formula, case, theory, remark, initial-state Bader charge of C (no core hole) [e], initial-state C 1s CLS range over like atoms (max − min) [eV]
"InGaZnO4 (amorphous, 6.9 surface OH per nm²)", "C atom (in C5HF6O2; bonded to O and 2 C; one of 2 alike) of reacted hexafluoroacetylacetone (enol) (split into C5HF6O2 (on Ga) and H (on O)), coverage 0.86 × 10¹⁴ cm⁻²", r2SCAN on r2SCAN+rVV10 geometries, "one small patch, and a learned potential made the glass; the surface is metastable, as it has a lower form; other products may be lower", 0.73, 0.11